Computed values

- orthorhombic HfZr4CN4 in Imm2: PET-OMAD-S (machine-learned potential) energy of formation -1.79 eV per atom
- AuBiTe3 in Cmc21: PET-OMAD-S+D3(BJ) (machine-learned potential) energy of formation 0.06 eV per atom
- cubic MnIrCoGe in F-43m: DFT-HSE06 energy of formation -0.47 eV per atom
- SnMoSe4 in Cm: DFT-HSE06 (remark: doubtful: it includes the strain energy of another functional's geometry) energy of formation -0.23 eV per atom